First-principles data

At the r2SCAN+rVV10 level, Sr14Sn3As12 [R3] shows a formation energy per atom of -1.24 eV atom⁻¹. At the PBEsol level, LaReH9 [No. 187] shows a formation energy per atom of -0.29 eV atom⁻¹. At the r2SCAN+rVV10 level, CuAu-type InGaP2 shows a formation energy per atom of -0.41 eV atom⁻¹. According to r2SCAN, KHgAs [No. 194] has a formation energy per atom of -0.46 eV atom⁻¹. According to r2SCAN+D4, Mo2CCl2 [No. 164] has a formation energy per atom of -0.63 eV atom⁻¹. At the r2SCAN level, Pd2PtCd [No. 123] shows a formation energy per atom of -0.27 eV atom⁻¹. At the r2SCAN level, YbAlF5 [No. 15] shows a formation energy per atom of -3.92 eV atom⁻¹. According to r2SCAN+rVV10, Ca2Sn [P63/mmc] has a formation energy per atom of -0.77 eV atom⁻¹. At the r2SCAN+rVV10 level, TlPbBr2Cl [No. 63] shows a formation energy per atom of -1.13 eV atom⁻¹. At the PBEsol level, AlTh3Br3 [Pm-3m] shows a formation energy per atom of -0.74 eV atom⁻¹. According to PBEsol, CaAcN3 [No. 8] has a formation energy per atom of -0.86 eV atom⁻¹. At the r2SCAN+rVV10 level, KTa3Te3 [No. 11] shows a formation energy per atom of -0.53 eV atom⁻¹. At the r2SCAN level, Ca2Hg2Po [P-3m1] shows a formation energy per atom of -0.93 eV atom⁻¹. According to vdW-DF3-opt2, Zr4PSBr4 [No. 164] has a formation energy per atom of -1.45 eV atom⁻¹. According to HSE06, RbNaPb2O3 [R32] has a formation energy per atom of -1.20 eV atom⁻¹. At the r2SCAN level, AuSbI4 [No. 12] shows a formation energy per atom of -0.25 eV atom⁻¹. At the r2SCAN+rVV10 level, Ca5BiSb2 [No. 140] shows a formation energy per atom of -1.04 eV atom⁻¹. At the r2SCAN level, orthorhombic La2Ti2O7 [No. 36] shows a formation energy per atom of -3.63 eV atom⁻¹. According to r2SCAN+rVV10, ZnSiN2 [I-42d] has a formation energy per atom of -1.02 eV atom⁻¹. At the r2SCAN+rVV10 level, Tl2CaHfS4 [No. 15] shows a formation energy per atom of -1.50 eV atom⁻¹. According to r2SCAN+U, LiMoF4 [No. 65] has a formation energy per atom of -2.90 eV atom⁻¹. At the r2SCAN level, SnGeS2 [No. 160] shows a formation energy per atom of -0.28 eV atom⁻¹. According to PBE, Sc2IrIn [No. 225] has a formation energy per atom of -0.64 eV atom⁻¹. According to r2SCAN, Sr2ScTaO6 [I4/m] has a formation energy per atom of -3.50 eV atom⁻¹.